Computed values

Mg₂Al₃VS₈ (R-3m) was studied in DFT (r2SCAN), where its first-order pressure coefficient of the electronic gap equals -12.9 meV/GPa, its calculated band-gap deformation potential dE_g/d ln V equals 1.12 eV, its calculated direct-gap volume deformation potential aV equals 1.10 eV, its fractional change in magnetic moment per fractional change in volume equals 0.21 and its bulk modulus under hydrostatic loading equals 86.8 GPa.